| formula | method | remark | result |
|---|---|---|---|
| 2D heterostructure WSSe/ZrSe₂ | HSE06 with r2SCAN's spin-orbit shift | - | theoretical bandgap of ZrSe₂ 1.075 eV; theoretical bandgap of WSSe 1.904 eV |
| 2D heterostructure MoₓW₁₋ₓTe₂ (x = 0.5)/PtSSe | HSE06 with r2SCAN's spin-orbit shift | - | theoretical bandgap of PtSSe 2.111 eV; theoretical bandgap of Mo₀.₅W₀.₅Te₂ 1.286 eV |
| 2D heterostructure MoS₂/Cu₂WS₄ | HSE06 with r2SCAN's spin-orbit shift | - | theoretical bandgap of Cu₂WS₄ 2.485 eV; theoretical bandgap of MoS₂ 2.074 eV |
| 2D heterostructure MoₓW₁₋ₓTe₂ (x = 0.25)/WSeS | HSE06 with r2SCAN's spin-orbit shift | - | theoretical bandgap of WSeS 1.904 eV; theoretical bandgap of Mo₀.₂₅W₀.₇₅Te₂ 1.223 eV |
| SnS2 on MoO3 | HSE06 with r2SCAN's spin-orbit shift | - | theoretical bandgap of MoO₃ 3.037 eV; theoretical bandgap of SnS₂ 2.457 eV |
| SiH on MoS2 | HSE06 with r2SCAN's spin-orbit shift | - | theoretical bandgap of MoS₂ 2.074 eV; theoretical bandgap of SiH 2.907 eV |
| InSe on PdSe2 | HSE06 with r2SCAN's spin-orbit shift | - | theoretical bandgap of PdSe₂ 2.252 eV; theoretical bandgap of InSe 2.388 eV |
| 2D heterostructure GaGeTe/SnSe₂ | HSE06 with r2SCAN's spin-orbit shift | unreliable, as it has next to no gap | theoretical bandgap of SnSe₂ 1.452 eV; theoretical bandgap of GaGeTe 1.585 eV |
| 2D heterostructure WTeS/HgI₂ | HSE06 with r2SCAN's spin-orbit shift | - | theoretical bandgap of HgI₂ 2.560 eV; theoretical bandgap of WTeS 1.649 eV |
| 2D heterostructure TeO₂/ZrNI | HSE06 with r2SCAN's spin-orbit shift | - | theoretical bandgap of ZrNI 1.168 eV; theoretical bandgap of TeO₂ 3.665 eV |
| 2D heterostructure ZrS₃/SnS | HSE06 with r2SCAN's spin-orbit shift | - | theoretical bandgap of SnS 2.126 eV; theoretical bandgap of ZrS₃ 2.013 eV |
| Mo0.25W0.75S2 on MoSeS | HSE06 with r2SCAN's spin-orbit shift | - | theoretical bandgap of MoSeS 1.938 eV; theoretical bandgap of Mo₀.₂₅W₀.₇₅S₂ 2.048 eV |
| 2D heterostructure SnS₂/CdI₂ | HSE06 with r2SCAN's spin-orbit shift | - | theoretical bandgap of CdI₂ 3.116 eV; theoretical bandgap of SnS₂ 2.457 eV |
| 2D heterostructure WS₂/In2Se3-tet | HSE06 with r2SCAN's spin-orbit shift | - | theoretical bandgap of In₂Se₃-tet 1.504 eV; theoretical bandgap of WS₂ 2.044 eV |
| 2D heterostructure MoTe₂/phosphorene | HSE06 with r2SCAN's spin-orbit shift | - | theoretical bandgap of phosphorene 1.554 eV; theoretical bandgap of MoTe₂ 1.367 eV |
| 2D heterostructure MoₓW₁₋ₓS₂ (x = 0.75)/WSe₂ | HSE06 with r2SCAN's spin-orbit shift | - | theoretical bandgap of WSe₂ 1.720 eV; theoretical bandgap of Mo₀.₇₅W₀.₂₅S₂ 2.064 eV |